DFT results

NbCo (Pnma)
functional: DFT-r2SCAN
formation energy: -0.06 eV per atom